Within HSE06 on r2SCAN geometries, an O atom (bonded to 4 Zn at 1.92 to 1.99 Å) in a-In-Zn-O (cation ratio In:Zn = 1:1) (pristine structure from quench run 4) (remark: such values missed their lab check; a learned potential made the glass) is found to have an electric quadrupole coupling constant C_Q of the O-17 nucleus of -1.16 MHz. aqueous-phase C₂H₈O₇P₂ (singlet, closed by a hydrogen bond from an acidic OH to another of its oxygens, protonated at alcohol O and phosphoryl O ×4; ligand, in any protonation state: 1-hydroxyethane-1,1-diphosphonate) was studied in ωB97M-V/SMD//B3LYP-D4 with no outer waters, where its net atomic charge of the most negative donor atom from IAO population analysis equals -1.05 e and its most positive IAO partial charge among the hydrogen atoms equals 0.451 e. the gas-phase reaction BHI2 → BI2 + H was studied in ωB97M-V//PBE0-D3(BJ) (remark: not checked against measurements), where its bond dissociation enthalpy at 298 K equals 430.2 kJ/mol, its Gibbs free energy of reaction at 298 K and 1 bar equals 395 kJ/mol, its Gibbs free energy of reaction at 500 K and 1 bar equals 371 kJ/mol and its Gibbs free energy of reaction at 700 K and 1 bar equals 346 kJ/mol. Within rev-vdW-DF2, the reaction Ir(cyclo[CCHCHCHCH])* → Ir* + cyclo[CCHCHCHCH]* on Ir(211) (remark: this method missed its lab check) is found to have an activation barrier relative to the adsorbed reactant of 1.39 eV.